Computed values

compound	case	method	remark	thermodynamic threshold (T = 0 K) [eV]
polar dissociation of an isolated CH3F molecule to CH2F⁺ and H⁻ by electron impact	-	ωB97M-V//ωB97X-D3(BJ)	not checked against measurements	12.45
gas-phase dissociative electron attachment e⁻ + iBu → CH3CH(CH)CH3⁻ + H	parent molecule: isobutyl radical	r²SCAN-D4//ωB97X-D3(BJ)	not checked against measurements	3.98